Computed values

Calculations on PbHgSe₂ [R3̄m, No. 166] (pressurized to 1 GPa) with DFT-PBEsol yield a density of states N(E) averaged over approximately EF ± 0.2 eV of 0.224 states/eV per atom and an average vF of 5.136 10⁵ m/s.
Calculations on CeCuSn [P63mc] with DFT-PBEsol (remark: doubtful) yield a density of states N(E) averaged over approximately EF ± 0.2 eV of 2.063 states/eV per atom.